Simulation summary

formula & space group & functional & ρ [g/cc] & E$_{compound}$ − E$_{competing}$ phases [meV atom⁻¹] & DOS at the Fermi level [per eV per atom] \\
\hline
ZrAs & R3m & PBEsol & 6.95 & 35 & 0.25 \\